Calculated properties

low-cristobalite SiO2(101) (single-silanol coverage: 4.9 nm⁻²), band of the Si-O stretch of O bonded to Hf and Si (mixed with the Hf-O stretch of O bonded to Hf and Si; motion of the slab's own bonds; one mode per cell) at the reacting site after the step O-HfCl3* + glycol → O-HfCl2(OCH2CH2OH)* + HCl (earlier: HfCl4 binds at O-H and loses Cl as HCl), 1.6 nm² supercell by rev-vdW-DF2 (remark: such values missed their lab check in r2SCAN+rVV10; the product may have lower forms) → harmonic wavenumber 997 cm⁻¹